Computed values

At the r2SCAN on r2SCAN+rVV10 geometries level, a C atom (in C6H16HfN2; bonded to 3 H and N; C-N 1.47 Å) of reacted Hf(NEtMe)4 (split into C6H16HfN2 (on O and Si) and 2 × C3H8N (on Si)) on dried amorphous SiO2 substrate with exposed, strained silicon sites and 1.4 × 10¹⁴ free OH groups per cm² (coverage 0.69 per nm²) (remark: one small patch, and a learned potential made the glass; the surface is metastable, as it has a lower form; other products may be lower) shows a ground-state Bader charge of C of 0.34 e, a Bader charge of C with the core hole (hole charge included) of -0.77 e and a core-hole-induced increase in the adsorbate's Bader electron count (overestimates CT) of 0.10.
According to transition-state theory on r2SCAN+rVV10, the reaction Ru(PhEt)(Et-chd) → Ru(PhEt)* + Et-chd* (Ru(PhEt)(Et-chd) = (1-ethyl-1,4-cyclohexadiene)(ethylbenzene)ruthenium) at a full inhibitor layer of butylphosphonic acid (bound by BuPO3H2 → PC4H10O3* + ½ H2; 5.7 per nm²), less one molecule per cell, on pristine Ru(0001) (1.57 nm² cell, gas at 10 Pa) (remark: not checked against measurements; from a constrained structure, not a true saddle; the inhibitors move aside, over an unknown barrier; the reference layer relaxed to a lower form; with estimated vibrations) has a log10(A / s⁻¹) for the reaction from the adsorbed state at 250 °C of 15.0 and a log10[k(250 °C)/s⁻¹] for the adsorbed precursor state reacting of -57.7.
At the binary-encounter-Bethe (BEB) theory on Hartree-Fock orbitals with an ωB97M-V threshold level, gaseous ZrCl3(NSi2H6) (name: trichloro(disilylamido)zirconium) (remark: not checked against measurements; Hartree-Fock's electronic state may differ from DFT's) shows a peak value of the total electron ionisation cross-section Q_ion of 21.7 Å² and a position of the maximum in the electron ionisation cross-section of 71 eV.
According to B3LYP-D4/C-PCM with no outer waters, [Ce(C5H7O2)(OH)(H2O)5]+ (solvent: water) (dodecahedral, doublet, ligand bound by 2 carbonyl O; ligand, in any protonation state: acetylacetonate) has a shortest bond length from Ce to the ligand's carbonyl O of 2.464 Å, a longest bond length from Ce to the ligand's carbonyl O of 2.516 Å, a Ce–OH bond length of 2.235 Å, a d_min(Ce–OH2) of 2.622 Å and a longest Ce–O(H2O) bond of 2.662 Å.
According to PBE0-D3(BJ)/SMD//B3LYP-D4, Ge-Ge bond cleavage in Ge(GeH3)(OH)2-GeH3 (a cluster model of germanium) by HF2⁻ in aqueous solution (3 further explicit waters, etchant at 1 mol/L, associative path) (remark: this method missed its lab check) has a complexation free energy at 25 °C (reactant complex minus separated reactants) of 14.8 kJ/mol, a Gibbs free energy of the first transition state (Ge-F bond formation) relative to the separated reactants at 25 °C of 53.1 kJ/mol, a Gibbs free energy change for forming the intermediate adduct from the separated reactants at 25 °C of 48.9 kJ/mol, a ΔG‡ measured from the separated reactants at 25 °C (TS2: Ge–Ge scission and H transfer) of 135.2 kJ/mol and a Gibbs free energy of the product complex relative to the separated reactants at 25 °C of 11.0 kJ/mol.
According to HSE06 hybrid DFT, C on O's site in β-Ga2O3 (space group C2/m) (in its lowest form at each charge) (remark: not checked against measurements) has a (0/-) thermodynamic transition level above the valence band edge of 3.70 eV, a rate of change with pressure of E_T − E_V for the (0/-1) level of 2 meV/GPa and a pressure derivative of the (0/-1) level depth below the conduction-band minimum of 44 meV/GPa.
At the HSE06 on r2SCAN geometries level, an O atom (bonded to 2 Ga; to 1 In and 2 Ga without the defect; 3.57 Å from the defect) at an O vacancy holding one H (charge -1; as H on metal; the missing O was bonded to 2 In and 1 Ga; nearest metals Ga at 1.9 Å, In at 2.0 Å, In at 2.2 Å, Zn at 3.3 Å and Zn at 3.4 Å) in amorphous InGaZnO4 of low density (4.75 g/cm³) (remark: such values missed their lab check; a learned potential made the glass; the structure isn't a minimum in HSE06; metals trap two of the electrons, and in HSE06 such forms are almost never as stable as charge +1) shows a nuclear quadrupole coupling constant C_Q of ¹⁷O of -4.84 MHz.
According to rev-vdW-DF2, an ordered monolayer of the alkene C8H3F5 (Si-H* + R-CH=CH2 → Si-CH2CH2R*, R = pentafluorophenyl) on 2×1 reconstruction of Si(100) with one H at each end of every dimer (3.38 molecules per nm², 2 per cell) (remark: not checked against measurements) has a SAM formation energy per molecule vs the unfunctionalized surface and gas-phase precursor (negative if exothermic) of -1.76 eV and a monolayer formation energy per unit area from the uncoated surface and the gas (negative if favourable) of -6.0 eV/nm².
At the DD-RSH-CAM level, an As-for-Hf substitution in monoclinic hafnium oxide shows a minimum As–O interatomic distance in charge state +1 of 1.78 Å, a displacement of As from the lattice site in charge state +1 of 0.25 Å, a minimum As–O interatomic distance in charge state -1 of 1.80 Å and a displacement of As from the lattice site in charge state -1 of 0.41 Å.
At the r2SCAN+rVV10 level, Sn-doped BaTiO3 perovskite (1 Sn replacing Ti per 8 f.u.) (stress-free, space group R3m, pseudocubic axes a ≤ b ≤ c) (remark: not checked against measurements) shows a unit-cell edge length a of 4.021 Å, a b lattice parameter of 4.021 Å, a c of 4.021 Å, a formula unit volume V_fu of 65.00 Å3, a mean interoctahedral B–X–B bond angle of 173.3 degrees and a maximum deviation of the cell angles from 90° of 0.1 degrees.
At the DFT (PBEsol) level, wurtzite AlN doped with 4.17% B on the cation sites ((0001) film at +1% biaxial strain, one quasi-random Al46B2N48 cell) (remark: the same calculation in r2SCAN+rVV10 missed its lab check) shows a kt² of 9.4 %.
According to PBEsol (partly with r2SCAN force constants) + T-matrix and Boltzmann transport, a Ga-for-Sn substitution in rutile tin dioxide (charge -1, no free-carrier scattering, 1e20 defects/cm³) (remark: the same calculation in r2SCAN missed its lab check on dopants that give free carriers; the defect's scattering is probably a little low) has a mode-averaged phonon-defect scattering rate at 1.5 THz with only the interatomic force constants (IFCs) perturbed of 0.32 ns⁻¹, a mode-averaged phonon-defect scattering rate at 2 THz with only the interatomic force constants (IFCs) perturbed of 1.1 ns⁻¹, a mode-averaged phonon-defect scattering rate at 3 THz with only the interatomic force constants (IFCs) perturbed of 10 ns⁻¹, a mode-averaged phonon-defect scattering rate at 4 THz with only the interatomic force constants (IFCs) perturbed of 26 ns⁻¹, a mode-averaged phonon-defect scattering rate at 6 THz with only the interatomic force constants (IFCs) perturbed of 27 ns⁻¹ and a mode-averaged phonon-defect scattering rate at 8 THz with only the interatomic force constants (IFCs) perturbed of 47 ns⁻¹.
According to scalar-relativistic r2SCAN, a free pair of neutral scandium and barium atoms (lowest electronic state found, spin-unrestricted) has a N_α − N_β at R = 0.7 Å of 1, a N_α − N_β at R = 0.8 Å of 1, a N_α − N_β at R = 0.9 Å of 1, a N_α − N_β at R = 1 Å of 3, a N_α − N_β at R = 1.1 Å of 3 and a N_α − N_β at R = 1.2 Å of 5.
According to LC-ωPBE-D3(BJ)/SMD//B3LYP-D4, HF2⁻-induced splitting of GeCl(OH)2-OGeH3 (GeO2 model cluster) at its Ge–O bond under aqueous conditions (3 further explicit waters, etchant at 1 mol/L, associative path) (remark: this method missed its lab check; the change with temperature is unreliable) has a lg(k/s⁻¹) per bond from Eyring theory at 80 °C and c(etchant) = 1 mol/L of 6.4.
According to r2SCAN+rVV10, H2O adsorbed on a full inhibitor layer of methanethiol (bound by MeSH → CH3S* + ½ H2; 6.1 per nm²) on pristine Cu(111) (1.48 nm² cell) (remark: this method missed its lab check on layers' densities and losses) has an adsorption energy of the intact molecule, negative when bound of -0.30 eV.
At the r2SCAN ΔSCF on r2SCAN+rVV10 geometries level, a surface Mo atom (bonded to H and 10 Mo; level with the adsorbate-free surface's top heavy atom; one of 6 alike) beside reacted PH3 (split into P (on Mo) and 3 × H (on Mo)) on bare Mo(110) surface (coverage 0.89 per nm²) (remark: its lab check passed, but had no case like this; other products may be lower) shows a Mo 3d5/2 core-level binding energy (CLBE, Fermi-level reference, aligned to one measured peak) of 227.74 eV, a Mo 3d5/2 binding energy shift relative to the substrate peak of -0.16 eV, an initial-state contribution to the Mo 3d5/2 core-level shift relative to the substrate peak of -0.03 eV and a Mo 3d5/2 final-state shift vs. the substrate line of -0.13 eV.
At the r2SCAN+rVV10//rev-vdW-DF2 level, an adlayer of EtCp on Ni/Si-terminated NiSi(111) (1.54 nm² cell) (remark: not checked against measurements) shows an adsorbate formation energy averaged over the layer, 0.6 nm⁻², with chemical potentials set by CH4(g) and H2(g) of 5.75 eV, an adsorbate formation energy averaged over the layer, 1.3 nm⁻², with chemical potentials set by CH4(g) and H2(g) of 5.80 eV, an adsorbate formation energy averaged over the layer, 1.9 nm⁻², with chemical potentials set by CH4(g) and H2(g) of 5.87 eV, an adsorbate formation energy averaged over the layer, 2.6 nm⁻², with chemical potentials set by CH4(g) and H2(g) of 5.92 eV and an adsorbate formation energy averaged over the layer, 3.2 nm⁻², with chemical potentials set by CH4(g) and H2(g) of 6.54 eV.
According to r2SCAN + SOC + Boltzmann transport with a constant mean free path, Hg2Cd (space group I4/mmm) (r2SCAN structure) (remark: the same calculation in r2SCAN missed its lab check; the lattice has imaginary phonons at 295 K in one or more functionals; the mean Hall coefficient's sign depends on the scattering that is assumed) has a low-field Hall coefficient R_0 for H ∥ a at T = 295 K of 1.21 ×10⁻¹⁰ m³/C, a low-field ordinary Hall coeff. (295 K, B ∥ c, n-type negative) of 0.471 ×10⁻¹⁰ m³/C and an orientationally averaged weak-field ordinary Hall coefficient at 295 K of 0.966 ×10⁻¹⁰ m³/C.
At the r2SCAN-D4//ωB97X-D3(BJ) level, the gas-phase dissociative electron attachment e⁻ + Fe(acac)2 → Fe(acac)⁻ + acac (acac: acetylacetonato) (remark: not checked against measurements) shows a thermochemical threshold at 0 K of 4.18 eV.
According to ωB97X-D3(BJ), the protonolysis reaction Ir(CH2CHCH2)(CO)3(g) + HCOOH(g) → Ir(HCOO)(CO)3(g) + CH3CHCH2(g) has a 298 K reaction entropy at 1 bar of 18.1 J/(mol K) and a zero-point energy difference (products minus reactants) of -3.0 kJ/mol.
At the DFT (PBEsol) level, Pca2₁ HfO2 with In on 12.5% and Ta on 12.5% of the cation sites (stress-free, one quasi-random Hf24In4Ta4O64 cell, uniform polarization reversal with the polar and spacer layers swapping roles) (remark: the same calculation in r2SCAN+rVV10 missed its lab check; real films switch at far lower fields) shows a theoretical intrinsic coercivity from the steepest slope of the polarization-reversal path, forward of 14.9 MV/cm and an intrinsic coercive field for backward switching, from the steepest slope of the energy path of 14.0 MV/cm.
At the r2SCAN+rVV10 level, atomic O adsorbed on hydroxylated monoclinic ZrO2(-111), with 2.3 terminal OH, 2.3 bridging OH and 2.3 H2O per nm² (coverage 0.75 per nm²) shows an E_def,surf of 0.58 eV, an adsorbate-surface interaction energy E_int at the adsorbed geometry of -3.18 eV, a ΔE_c,nl on adsorption (nonlocal dispersion term) of -0.12 eV, a ΔE_ZPE on adsorption of 0.08 eV and an ω_max of the adsorbate (harmonic) of 919 cm⁻¹.
According to harmonic transition-state theory on RPBE//rev-vdW-DF2, the reaction Ti(CH2)* → Ti* + CH2* on Si-terminated C49-TiSi2(021) (axes a < c < b) (remark: the saddle has no imaginary mode on a rigid slab; an earlier saddle may be higher) has a log10 k_f(200 °C) in s⁻¹ of 10.1, a log10 k_f(300 °C) in s⁻¹ of 10.6, a log10 k_f(400 °C) in s⁻¹ of 10.9 and a log10 k_b (s⁻¹ per site, unit coverages) at 300 °C of 9.6.
According to DFT (PBEsol), NaAg2 (space group Fd-3m) (r2SCAN structure) has a mean Fermi velocity v_F of 10.1 ×10⁵ m/s.
At the RPBE//r2SCAN+rVV10 level, the reaction 1/2 Br2(g) → Br(surface) on Al(110) + 2.2 Br/nm² (adsorbed on the bare surface) (0.90 nm² cell) (remark: r2SCAN+rVV10 missed its lab check) shows an average reaction energy from zero to this coverage of -1.77 eV and a ΔE_r averaged over the coverage interval starting at 1.1 nm⁻² and ending at this coverage of -1.74 eV.
At the PBEsol on rescaled r2SCAN geometries level, a free-standing (110) nanofilm (thickness 0.4 nm) of rhodium (space group Fm-3m) (3 atomic layers, 300 K, current along [001]) (remark: not checked against measurements; functionals differ widely on its moments) shows a ballistic conductance divided by width (G_b/W) of 7.72 G₀/nm, an area-specific ballistic conductance G_bal/A of 1.49 ×10¹⁵ S/m², a ballistic conductance per unit area relative to bulk of 0.623, a fraction of bulk conductivity at the same constant scattering time of 0.321 and a majority-spin fraction of the ballistic conductance of 55 %.
According to HSE06 on r2SCAN geometries, a Zn atom (bonded to 5 O; 2.91 Å from the defect) at an O vacancy holding two H (charge +2; as one H on metal and a hydroxyl; the missing O was bonded to 3 Ga; nearest metals Ga at 1.6 Å, Ga at 2.0 Å, Ga at 2.3 Å, Zn at 3.1 Å and Ga at 3.2 Å) in amorphous Ga-Zn oxide (Ga:Zn = 2:1) (remark: such values missed their lab check; a learned potential made the glass; the sign means little, as η is near 1) has a zinc-67 quadrupolar coupling C_Q of -16.8 MHz.
At the rev-vdW-DF2 level, the reaction 2 TiAl(s) + H2(g) → TiAl2(s) + TiH2(s) (remark: not checked against measurements) shows a ΔE_elec of reaction of -1.23 eV, a thermodynamic driving force as ΔG of reaction at 200 °C, each gas at 1 bar of -0.45 eV, a thermodynamic driving force as ΔG of reaction at 300 °C, each gas at 1 bar of -0.31 eV and a thermodynamic driving force as ΔG of reaction at 400 °C, each gas at 1 bar of -0.16 eV.
According to r2SCAN+rVV10, an F atom (bonded to C; one of 3 alike) of intact adsorbed CF3COOH on bare NiAl(110) (coverage 1.08 per nm²) has a F-C bond distance of 1.34 Å and a height along the surface normal, measured from the adsorbate-free slab's topmost heavy atom of 2.9 Å.
At the RPBE on r2SCAN+rVV10 geometries level, 1H-MoS2 monolayer, free-standing, with two side-by-side S vacancies in the upper S plane and one Re atom (remark: not checked against measurements; a trap on the path costs more to leave; from below, a trap on the path costs more to leave) shows an energy barrier for penetration through the sheet from above, measured from the landing site of 3.13 eV and an energy barrier for penetration through the sheet from below, measured from the landing site of 0.02 eV.
At the r2SCAN meta-GGA level, indium phosphide (space group F-43m) (in compression along [100], other stresses relaxed) shows a σ_true (compression positive) at compressive strain ε = 24% of 7.06 GPa, a σ_true (compression positive) at compressive strain ε = 26% of 7.16 GPa, a σ_true (compression positive) at compressive strain ε = 28% of 7.18 GPa and a σ_true (compression positive) at compressive strain ε = 30% of 7.30 GPa.
At the HSE06 (partly with r2SCAN force constants) + T-matrix and Boltzmann transport level, a vacant Ge lattice site in zinc-blende GeSi (ordered model, charge +2, no free-carrier scattering) (remark: the same calculation in r2SCAN missed its lab check on dopants that give free carriers; from a small supercell, whose images affect the defect strongly; the real, disordered material conducts heat much less well; a lower structure may have been missed; this charge state may not be the stable one; rough, as an atom is too loosely held to be harmonic) shows a lattice heat conductivity for 1 × 10¹⁷ defects per cubic centimetre at room temperature of 129 W/(m K), a k_L (300 K, defect conc. 1e18 cm⁻³) of 108 W/(m K), a κ_ph (T = 300 K, n_def = 1 × 10¹⁹ cm⁻³) of 63.2 W/(m K) and a lattice contribution to the thermal conductivity at room temperature with 1 × 10²⁰ defects per cm³ of 22.5 W/(m K).